DFT results

bare (1̄11)-oriented monoclinic HfO₂ surface, one impact of a neutral 25 eV H atom, incident along the normal, aimed at a point 0.1 Å from the highest Hf atom, on a line that passes 1.69 Å from O at the top and 0.10 Å from Hf 0.9 Å below the top, slab at 0 K by r2SCAN molecular dynamics (remark: one trajectory, not a mean) -> residual kinetic energy of the retained atoms when the run ends at 71 fs 0.14 eV, rise in the system's potential energy when the run ends at 71 fs 0.42 eV, energy dissipated by the damping representing the surrounding solid by the end of the 71 fs run 0.00 eV
vacuum-separated ZrO₂ (110) slab containing 10 cation layers and constructed from the monoclinic structure (space group P21/c), bare by one-shot HSE06 on r2SCAN+rVV10 orbitals and geometries (remark: not checked against measurements; the k-mesh can miss a band edge) -> VBM depth below the mean vacuum level of the two faces 6.79 eV, Eea averaged over the two sides 1.46 eV, calculated VBM–CBM gap (counting any surface states) 5.3 eV
H-elimination step cyclo[CH₂CH₂CH₂CH₂CH₂]* → cyclo[CH₂CH₂CH₂CH₂CH]* + H* on a CoSi(100) slab with Co/Si termination by optB88-vdW//rev-vdW-DF2 (remark: the same calculation in rev-vdW-DF2 missed its lab check) -> forward activation barrier from the adsorbed reactant 0.77 eV, saddle-point energy with respect to the gaseous reactant 0.07 eV
COOH(ads) on RuAl(100) with Al termination by rev-vdW-DF2 (remark: this method missed its lab check) -> formation energy (gas-phase references: H₂O, CH₄, H₂) 0.82 eV
single gas-phase pair of neutral Cu and Lu atoms, lowest electronic state found, head-on collision, by centre-of-mass energy by scalar-relativistic Hartree-Fock (remark: not checked against measurements) -> apsis of the collision at 3 eV 1.947 Å, apsis of the collision at 10 eV 1.602 Å, apsis of the collision at 30 eV 1.333 Å, apsis of the collision at 100 eV 1.071 Å, apsis of the collision at 300 eV 0.851 Å, apsis of the collision at 1000 eV 0.644 Å
alpha-quartz SiO₂, Ag(Si), charge -1, atom: Si with 4 O at 1.59 to 1.64 Å, 3.3 Å from the defect by PBEsol ΔSCF on r2SCAN geometries (remark: such values missed their lab check; the frozen core may make Si's shifts 10 to 20% too large) -> Si 2p core-level binding energy shift from the defect-free crystal -1.48 eV
the gas-phase ion-pair formation e⁻ + Zr(MeCp) → Zr⁺ + MeCp⁻ + e⁻ by CCSD(T)//ωB97X-D3(BJ) (remark: not checked against measurements; a ground state's spin is unsure; an atom's spin-orbit lowering may be too small) -> Eth (thermochemical, 0 K) 8.94 eV
hydroxylated α-Al₂O₃(0001) slab carrying 15.3 bridging OH groups per square nanometer of surface, C atom (bonded to H, O and 2 C; C-O 1.43 Å, C-C 1.52 Å; one of 3 alike) of intact adsorbed Ti(OiPr)4, coverage 0.73 per nm² by r2SCAN on r2SCAN+rVV10 geometries -> atoms-in-molecules (AIM) charge on C in the ground state 0.53 e, net Bader charge of the core-ionized carbon atom, core-hole charge included -0.56 e, Bader electron gain ΔN of the adsorbate in response to core ionization (overestimates the transferred charge) 0.09, peak-to-peak variation of the initial-state carbon 1s shift among like atoms 0.10 eV